Relaxed structures from a DFT study of the aqueous oxidation of the Si-Ge bond of SiH2(GeH3)-GeH3 (a cluster model of SiGe) by HO2⁻; 2 further explicit waters, multistep oxidation

They can include metastable forms and fragments. Learned potentials proposed many of the starting structures.

The reactants' complex (2 Ge, 13 H, 4 O and 1 Si atoms, charge -1, singlet), relaxed in B3LYP-D4 in a continuum of water:
20
pbc="F F F"
Ge 3.092 -0.147 0.324
Si 1.127 1.177 0.634
Ge -0.095 1.293 -1.414
O -2.748 -1.534 -0.748
O -2.134 -1.251 0.553
O -0.021 -2.765 0.658
O -3.009 1.103 1.227
H 3.854 -0.36 1.649
H 4.045 0.541 -0.675
H 2.728 -1.533 -0.249
H 0.285 0.596 1.711
H 1.521 2.551 1.051
H -1.406 2.093 -1.269
H 0.763 1.975 -2.501
H -0.447 -0.123 -1.92
H -2.655 0.19 0.951
H -2.165 -1.065 -1.371
H 0.679 -2.31 0.169
H -2.582 1.723 0.617
H -0.831 -2.153 0.603

The products' complex (2 Ge, 13 H, 4 O and 1 Si atoms, charge -1, singlet), relaxed in B3LYP-D4 in a continuum of water:
20
pbc="F F F"
Ge 1.061 -2.227 0.785
Si 1.762 0.016 1.303
Ge -2.375 0.58 0.894
O -1.281 1.81 0.132
O 1.22 1.075 0.221
O 1.238 0.266 -2.283
O -1.231 1.557 -2.64
H 1.417 -2.62 -0.673
H 1.717 -3.301 1.692
H -0.468 -2.428 0.915
H 3.259 -0.028 1.39
H 1.293 0.297 2.698
H -3.702 1.32 1.122
H -2.549 -0.599 -0.082
H -1.736 0.115 2.215
H -0.309 1.525 0.197
H 1.26 0.562 -1.317
H 1.165 -0.7 -2.239
H -0.38 1.064 -2.654
H -1.362 1.714 -1.675

An intermediate (2 Ge, 13 H, 4 O and 1 Si atoms, charge -1, singlet), relaxed in B3LYP-D4 in a continuum of water:
20
pbc="F F F"
Ge -0.944 0.558 1.945
Si -0.666 0.606 -0.449
Ge -0.199 3.141 -0.349
O -0.997 -1.215 -0.415
O -0.927 -1.791 -1.759
O 0.878 -2.657 0.929
O 1.733 -2.587 -1.686
H -1.345 -0.781 2.619
H -2.01 1.6 2.369
H 0.375 1.007 2.622
H -1.806 0.875 -1.372
H 0.67 0.421 -1.09
H 0.112 3.77 -1.759
H 1.033 3.656 0.482
H -1.329 4.107 0.165
H 0.026 -2.053 -1.83
H 0.139 -2.116 0.544
H 1.293 -2.076 1.585
H 2.314 -1.827 -1.846
H 1.649 -2.639 -0.704

An intermediate (2 Ge, 13 H, 4 O and 1 Si atoms, charge -1, singlet), relaxed in B3LYP-D4 in a continuum of water:
20
pbc="F F F"
Ge -2.268 2.087 -0.874
Si -1.396 1.101 1.12
Ge 2.233 -1.672 1.118
O -0.899 -1.293 1.931
O -1.361 -0.558 0.756
O 1.56 0.873 -1.54
O -0.177 -1.348 -1.669
H -3.747 1.696 -1.053
H -1.475 1.635 -2.112
H -2.174 3.621 -0.751
H -2.281 1.311 2.291
H -0.028 1.561 1.459
H 3.489 -2.235 1.928
H 2.967 -0.326 0.646
H 2.55 -2.475 -0.228
H 0.093 -1.451 1.714
H 0.937 0.118 -1.643
H 2.131 0.592 -0.804
H 0.456 -2.059 -1.48
H -0.611 -1.177 -0.806
